Simulation summary

A substitutional Se atom complexed with a F interstitial in diamond cubic Si (space group Fd-3m) (charge +1, atom: Se with 6 Si at 2.40 to 3.04 Å and 1 F at 2.49 Å, part of the defect) was studied in r2SCAN ΔSCF (remark: such values missed their lab check, which had only other elements; one k-point can split like atoms by about 0.3 eV), where its initial-state term of ΔE_B(Se 3d) (reference: Se on the Si site, defect charge 0) equals -0.08 eV.